DFT results

DFT-PBEsol gives Al3InN4 (P3m1, trigonal) (-1.2% uniaxial strain along [0001]) a mean transverse strain of 0.298 %.
DFT-PBEsol gives HgCdSSe (R3m, rhombohedral) (+0.8% uniaxial strain along [0001]) a mean transverse strain of -0.248 %.
DFT-PBEsol gives AlInN2 (P3m1, trigonal) (-3% uniaxial strain along [0001]) a mean transverse strain of 0.851 %.
DFT-PBE predicts that copper zinc tin sulphide (Cu2ZnSnS4) (I-42m, tetragonal) (-3% uniaxial strain along [001]) has a mean transverse strain of 1.157 %.
PBE+D3(BJ) predicts that MoTaS3Se (P-3m1, trigonal) (+2.4% uniaxial strain along [11-20]) has a mean transverse strain of -0.494 %.
DFT-PBEsol gives GaIn4PAs4 (R3m, rhombohedral) (-1.2% uniaxial strain along [0001]) a mean transverse strain of 0.291 %.
DFT-PBEsol gives MgPb2Se2Te (P-3m1, trigonal) (+0.8% uniaxial strain along [0001]) a mean transverse strain of -0.281 %.
DFT-PBEsol predicts that Al5CuNiPt2 (P3m1, trigonal) (-1.5% uniaxial strain along [0001]) has a mean transverse strain of 0.771 %.